First-principles data

Calculations on NbRh3In2 (P4/mmm, no. 123) with r²SCAN yield an abs(C_Q) for In of 63.6 MHz and a maximum indium nuclear quadrupole resonance (NQR) frequency of 10.6 MHz.

Calculations on YPd3B (P4mm) with r²SCAN yield a ρλ product along the least favorable axis of 22.8 ×10⁻¹⁶ Ω m².